ZnLaScCd (I-4m2), same cell size and shape as MgLaScCd by HSE03 => N(E) within ~0.2 eV of E<sub>F</sub> 0.942 states/eV per atom, ⟨v<sub>F</sub>⟩ 3.418 10⁵ m/s
Re<sub>2</sub>CoGa (F-43m) by PBEsol => lowest q = 0 optical phonon frequency ν<sub>opt</sub> (minus sign if imaginary) 147.3 cm⁻¹
Hf<sub>2</sub>ZrTiN<sub>2</sub> (Amm2) by HSE06 => N(E) within ~0.4 eV of E<sub>F</sub> 0.335 states/eV per atom
RuCuAl4 (P3m1) by WC => calculated E<sub>gap</sub> 0.00 eV